tetragonal Hg2Au4Y (space group #139)
functional: PET-OMAD-S (machine-learned potential)
remark: without LO-TO splitting
highest phonon wavenumber at q = 0 (without LO–TO splitting): 192 cm-1